Relaxed structures from a DFT study of the aqueous cleavage of the Si-Br bond of Si(SiH3)3-Br (a cluster model of silicon after a halogen's etch) by OH⁻; 6 further explicit waters

They can include metastable forms and fragments. Learned potentials proposed many of the starting structures.

The reactants' complex (1 Br, 22 H, 7 O and 4 Si atoms, charge -1, singlet), relaxed in B3LYP-D4 in a continuum of water:
34
pbc="F F F"
Si -3.331 -2.201 -0.261
Si -1.305 -2.159 0.917
Si -1.4 -1.503 3.165
Si 0.656 -1.623 -0.249
Br -0.972 -4.512 1.042
O 0.241 1.993 1.725
O 3.843 0.975 -0.256
O 3.048 0.164 -2.823
O -1.614 0.673 -2.04
O 1.794 2.587 -0.229
O 0.842 1.886 -2.513
O -1.691 0.449 0.764
H -4.266 -3.108 0.455
H -3.968 -0.867 -0.388
H -3.088 -2.756 -1.618
H -0.288 -0.563 3.464
H -2.691 -0.824 3.448
H -1.278 -2.678 4.067
H 0.896 -0.17 -0.341
H 1.796 -2.255 0.467
H 0.578 -2.206 -1.613
H 0.881 2.245 0.956
H 3.665 0.301 0.415
H 3.056 1.621 -0.201
H 3.416 0.354 -1.93
H 2.245 0.731 -2.847
H -0.753 1.114 -2.225
H -1.664 0.633 -1.062
H 2.067 3.514 -0.182
H 0.768 1.465 2.343
H 1.209 2.231 -1.613
H 0.808 2.658 -3.097
H -2.526 0.788 1.12
H -0.973 1.041 1.14

The products' complex (1 Br, 22 H, 7 O and 4 Si atoms, charge -1, singlet), relaxed in B3LYP-D4 in a continuum of water:
34
pbc="F F F"
Si -3.473 0.688 0.863
Si -1.993 -0.981 0.131
Si -1.715 -2.616 1.8
Si -2.797 -1.972 -1.847
Br 3.4 -1.087 1.938
O -0.53 -0.21 -0.153
O 2.041 3.18 0.815
O 2.523 0.567 -2.328
O 0.049 1.839 -1.914
O 1.606 -1.544 -0.833
O 0.801 1.031 1.963
O 4.005 1.49 -0.173
H -2.962 1.335 2.101
H -3.644 1.735 -0.181
H -4.8 0.083 1.152
H -1.236 -1.999 3.066
H -0.721 -3.637 1.373
H -3.009 -3.299 2.065
H -1.855 -3.014 -2.339
H -2.962 -0.95 -2.916
H -4.116 -2.61 -1.592
H 0.269 -0.778 -0.412
H 1.549 2.452 1.276
H 2.338 3.771 1.523
H 1.683 1.076 -2.265
H 3.092 0.939 -1.61
H -0.55 1.78 -2.673
H -0.267 1.148 -1.287
H 1.993 -0.857 -1.436
H 2.167 -1.502 -0.026
H 0.265 0.643 1.236
H 1.555 0.406 2.052
H 3.37 2.158 0.184
H 3.923 0.733 0.446

An intermediate (1 Br, 22 H, 7 O and 4 Si atoms, charge -1, singlet), relaxed in B3LYP-D4 in a continuum of water:
34
pbc="F F F"
Si -1.265 -2.955 -0.607
Si 0.774 -2.015 0.05
Si 2.523 -2.047 -1.503
Si 1.338 -2.18 2.314
Br 1.484 -4.816 0.17
O -0.565 0.575 -2.221
O -1.966 0.65 1.712
O 0.467 3.76 0.718
O -2.466 2.353 -1.782
O -1.989 3.062 0.622
O 1.831 1.51 0.951
O 0.291 -0.251 0
H -1.822 -3.822 0.462
H -2.262 -1.877 -0.872
H -1.12 -3.746 -1.854
H 2.225 -2.945 -2.647
H 2.723 -0.674 -2.057
H 3.805 -2.461 -0.878
H 1.186 -0.85 2.976
H 0.444 -3.133 3.019
H 2.75 -2.604 2.49
H -1.292 1.258 -2.082
H -2.015 1.584 1.34
H -1.252 0.237 1.196
H -0.539 3.521 0.671
H 0.669 4.205 -0.118
H -2.327 2.665 -0.805
H -3.335 1.925 -1.799
H -2.598 3.724 0.979
H 0.136 1.029 -2.713
H 1.954 1.356 1.901
H 1.334 2.383 0.878
H 0.937 0.464 0.4
H -0.059 0.116 -0.912
